Si DB with three O nearest neighbours near the Si(001)/SiO<sub>2</sub> interface (model #3), 3.6 Å into the amorphous SiO2 from interface 2, total charge 0, reaction: Si-H + HF → Si-F + H2 / r2SCAN (remark: one path at one site in one model; more than one step, with one saddle converged; only H's modes are counted; not checked against measurements) / zero-point energy correction to the forward activation energy, with hydrogen: -0.140 eV / zero-point energy correction to the forward activation energy, with deuterium: -0.099 eV / ΔZPE‡_rev (H): 0.047 eV / change in reverse barrier height due to zero-point energy, D case: 0.033 eV / ZPE correction to the reaction energy (H): -0.187 eV / ΔZPE of reaction for D: -0.132 eV
missing O atom near the interface of amorphous HfO<sub>2</sub> with amorphous InGa<sub>3</sub>Zn<sub>2</sub>O<sub>8</sub>, 5.5 Å into the amorphous HfO2 from interface 2, total charge +2, reaction: H in the O vacancy + H on a nearby anion → the vacancy + H2 / r2SCAN (remark: one path at one site in one model; only H's modes are counted; not checked against measurements) / zero-point energy correction to the forward activation energy, with hydrogen: -0.090 eV / zero-point energy correction to the forward activation energy, with deuterium: -0.064 eV / ΔZPE‡_rev (H): -0.038 eV / change in reverse barrier height due to zero-point energy, D case: -0.027 eV / ZPE correction to the reaction energy (H): -0.052 eV / ΔZPE of reaction for D: -0.037 eV
missing O atom near the interface of amorphous HfO<sub>2</sub> with amorphous InGaZn<sub>4</sub>O<sub>7</sub>, 6.6 Å into the amorphous InGaZn4O7 from interface 2, total charge 0, reaction: the O vacancy + H2 → 2 H on its cations / r2SCAN (remark: one path at one site in one model; only H's modes are counted; not checked against measurements) / zero-point energy correction to the forward activation energy, with hydrogen: -0.131 eV / zero-point energy correction to the forward activation energy, with deuterium: -0.092 eV / ΔZPE‡_rev (H): -0.103 eV / change in reverse barrier height due to zero-point energy, D case: -0.073 eV / ZPE correction to the reaction energy (H): -0.028 eV / ΔZPE of reaction for D: -0.020 eV
C dangling bond back-bonded to three Si atoms near the interface of SiO<sub>2</sub> on the polar faces of 4H-SiC (model 3), 0.8 Å into the 4H-SiC from interface 2, the C face, (000-1), of 4H-SiC against SiO2, total charge 0, reaction: C• + H2 → C-H + H / r2SCAN (remark: one path at one site in one model; only H's modes are counted; the same calculation in HSE06 missed its lab check) / zero-point energy correction to the forward activation energy, with hydrogen: -0.119 eV / zero-point energy correction to the forward activation energy, with deuterium: -0.084 eV / ΔZPE‡_rev (H): -0.082 eV / change in reverse barrier height due to zero-point energy, D case: -0.058 eV / ZPE correction to the reaction energy (H): -0.036 eV / ΔZPE of reaction for D: -0.026 eV